{"compound": "Ti2Cr", "space_group": "Cmcm", "method": "r2SCAN meta-GGA", "longest Ti bond length in the first coordination shell [Å]": 3.068}
{"compound": "MnHgCl2", "space_group": "C2/m", "method": "GGA-PBEsol", "hole effective mass (harmonic mean over directions) [mₑ]": 0.722, "modulus of rigidity (Hill average) [GPa]": 6.01, "E_Hill [GPa]": 15.38, "largest atomic spin magnetic moment [μ_B]": 4.393, "Poisson's ratio (Hill)": 0.279, "longitudinal acoustic velocity (polycrystalline average) [km s⁻¹]": 1.922}
{"compound": "Ti2Ga3N5", "space_group": "Imm2", "method": "GGA-PBEsol", "crystal density [g/cm³]": 5.354, "⟨dNN⟩ [Å]": 1.952, "cell parameter a [Å]": 3.195, "unit cell dimension b [Å]": 16.19, "c [Å]": 4.496, "average Ti-site bond length (4 nearest neighbors) [Å]": 1.982}
{"compound": "RbK2LaBr6", "space_group": "R3", "system": "-1% biaxial strain in the (0001) plane", "method": "HSE06+BSE", "remark": "doubtful", "binding energy Eb of the lowest-energy direct exciton [eV]": 2.023, "EX (lowest bright state) [eV]": 3.837, "589 nm refractive index with excitonic contributions included": 1.798}
{"compound": "MgFeF6", "space_group": "R-3", "system": "+2.4% biaxial strain in the (0001) plane", "method": "r2SCAN meta-GGA", "remark": "doubtful: two programs disagree under PBEsol", "mean density of states in a window of roughly ±0.2 eV centred on EF [states/eV per atom]": 0.579, "spin polarization near EF [%]": 100, "largest atomic spin magnetic moment [μ_B]": 3.392}
{"compound": "CrWMo2Pt8", "space_group": "I4/mmm", "method": "HSE06 hybrid DFT", "mean density of states in a window of roughly ±0.4 eV centred on EF [states/eV per atom]": 0.523, "spin polarization near EF [%]": 8.07, "largest atomic spin magnetic moment [μ_B]": 2.865}
{"compound": "Cs2NiF5", "space_group": "P4/mmm", "method": "sX-LDA", "largest atomic spin magnetic moment [μ_B]": 1.250}
{"compound": "Ta3Nb3As3Sb2P", "space_group": "C2", "system": "-2.25% biaxial strain in the (001) plane", "method": "HSE06 hybrid DFT", "mean atomic volume [Å³ per atom]": 17.5}
{"compound": "V2Ni2PtPd", "space_group": "Pmm2", "system": "-1% biaxial strain in the (100) plane", "method": "r2SCAN meta-GGA", "cell parameter a [Å]": 2.692, "unit cell dimension b [Å]": 3.551, "c [Å]": 7.920, "crystal density [g/cm³]": 11.42, "⟨dNN⟩ [Å]": 2.553, "shortest Pd nearest-neighbour distance [Å]": 2.577}
{"compound": "RbKNa2S2", "space_group": "P4mm", "method": "r2SCAN meta-GGA", "maximum zone-centre phonon frequency ω_max of the modelled cell [cm^-1]": 238.4, "ΔE_mix vs. P4/nmm KNaS and P4/nmm RbNaS [meV/atom]": 4.146}
{"compound": "TiPdAl", "space_group": "P63/mmc", "method": "SCAN+rVV10", "mean atomic volume [Å³ per atom]": 14.9}
{"compound": "CaTlO6Br", "space_group": "P312", "system": "on the lattice of CaTlO6I", "method": "r2SCAN+D3(BJ)-ATM", "calculated band gap Eg [eV]": 1.06}